First-principles data

rev-vdW-DF2 run on wurtzite ZnO, clean (10-10) surface, ordered monolayer of the sulfonic acid C6H6O3S (R-SO3H → RSO3* + H*, R = phenyl, H* on a surface anion), 2.39 × 10¹⁴ molecules/cm², 2 per cell (remark: this kind of calculation missed its lab check) finished: molecular layer thickness, taken as the vertical distance from the uncoated surface's top atom to the layer's top atom, H not counted = 5.2 Å
r²SCAN run on ZrSi2 in Cmcm, Mn migration by the vacancy mechanism, on Zr's site, paired with a vacancy of Zr, axes c < a < b, rich limits set by the pure elements or spontaneous vacancies, ignoring other compounds (remark: this method missed its lab check; diffusion in real samples may be far faster) finished: Q with thermal equilibrium vacancies (Zr-rich limit) = 7.10 eV, Q with thermal equilibrium vacancies (Si-rich limit) = 5.51 eV
PBE0-D3(BJ)/SMD//B3LYP-D4 run on Si–N bond rupture upon H3PO4 attack on the silicon nitride model compound Si(NH2)2(OH)-NHSiH3 in aqueous media, without additional explicit water molecules, etchant 1 mol L⁻¹, associative route (remark: this method missed its lab check) finished: relative Gibbs energy of the pre-reactive complex (25 °C, separated reactants as zero) = -37.8 kJ mol⁻¹, Gibbs free energy of the first transition state (Si-O bond formation and H transfer) relative to the separated reactants at 25 °C = -11.1 kJ mol⁻¹, free-energy difference at 25 °C (first intermediate, an adduct, minus separated reactants) = -80.2 kJ mol⁻¹, Gibbs energy ΔG of the 2nd intermediate (addition complex) relative to the infinitely separated reactants at 25 °C = -47.6 kJ mol⁻¹, free energy of the H-transfer transition state TS3 relative to the isolated reactants at 25 °C = -45.1 kJ mol⁻¹, Gibbs free energy of the third intermediate (adduct) relative to the separated reactants at 25 °C = -59.1 kJ mol⁻¹
DD-PBE0 on HSE06 geometries run on HfO2 in Pca21, N on O's site next to interstitial H, charge -1, spin 1/2, on the O site with 3 Hf at a mean 2.10 Å, about C1 symmetry, nucleus: H with 1 N at 1.02 Å and 2 Hf at 2.37 to 2.41 Å, part of the defect, 2.76 Å from the atom with the most spin (remark: this charge is never the stable one; the electron may be partly the host's own) finished: ¹H Fermi contact coupling = 1.22 MHz, axial component b of the ¹H hyperfine tensor (with A∥ = a + 2b) = 1.41 MHz, atomic spin population (Voronoi partitioning) = 0.005 electrons
transition-state theory with Eckart tunneling on ωB97M-V//ωB97X-D3(BJ) run on gas-phase proton-transfer reaction Al(C2H5)2F + HF → Al(C2H5)F2 + C2H6 (remark: this method missed its lab check on rates; overstated, as the saddle lies below the reactants) finished: log10 of the bimolecular rate constant in cm³/(molecule·s) at 100 °C (high-pressure limit) = -10.6, log10 of the bimolecular rate constant in cm³/(molecule·s) at 200 °C (high-pressure limit) = -11.1, log10 of the bimolecular rate constant in cm³/(molecule·s) at 300 °C (high-pressure limit) = -11.5, log10 of the bimolecular rate constant in cm³/(molecule·s) at 400 °C (high-pressure limit) = -11.7
DD-PBE0 on HSE06 geometries run on theta-Al2O3 in C2/m, Ga on Al's site next to interstitial H, charge 0, spin 1/2, on the Al site with 4 O at a mean 1.77 Å, about C1 symmetry, nucleus: O with 1 Ga at 1.83 Å and 2 Al at 1.83 to 1.86 Å, 2.24 Å from the atom with the most spin (remark: this charge is never the stable one) finished: isotropic part of the ¹⁷O hyperfine tensor = -50.7 MHz, axial component of the ¹⁷O hyperfine tensor, (A∥ − A_iso)/2 = -8.76 MHz, ¹⁷O CQ = 3.81 MHz, atomic spin population (Voronoi partitioning) = 0.049 electrons
PBEsol on HSE06 geometries run on wurtzite GaN in P63mc, Nb on Ga's site, charge 0, spin 1, about C3v symmetry, nucleus: N with 4 Ga at 1.94 to 1.95 Å, 4.44 Å from the atom with the most spin, mean of 6 alike finished: ¹⁴N isotropic hyperfine coupling constant = 1.41 MHz, dipolar hyperfine coupling T of ¹⁴N (A∥ = A_iso + 2T) = 0.11 MHz, e²Qq/h (¹⁴N) = -0.09 MHz, atomic spin population (Voronoi partitioning) = 0.004 electrons
r2SCAN+rVV10 run on (101)-oriented alpha-cristobalite SiO2 with 4.9 Q3 Si-OH surface sites per nm², band of the rock of CH3 bonded to N (mixed with the rock of CH3 bonded to C; the lower in wavenumber of 2 such; 2 modes per cell) at the reacting site before the step O-Hf(NEtMe)(OH)2* + H2O → O-Hf(OH)3* + HNEtMe (earlier: Hf(NEtMe)4 binds at O-H and loses NEtMe as HNEtMe, then H2O replaces the grafted group's NEtMe with OH, releasing HNEtMe (twice)), 1.6 nm² surface cell (remark: such values missed their lab check in r2SCAN+rVV10) finished: harmonic wavenumber of the lowest mode in the band = 1100 1/cm, harmonic vibrational frequency of the band's highest mode = 1120 1/cm